DFT results

HSE06-D3(BJ)//r²SCAN+rVV10 gives the reaction Al* + F* + Hdmae(g) → Al(dmae)* + HF(g) (dmae = 2-dimethylaminoethoxide) at a top Al atom (originally bonded to 3 O and 3 F) on surface-fluorinated α-Al2O3(0001), 15.3 F nm⁻² (1.37 nm² cell) (remark: not checked against measurements) a ligand uptake energy (negative = exothermic) of -0.03 eV.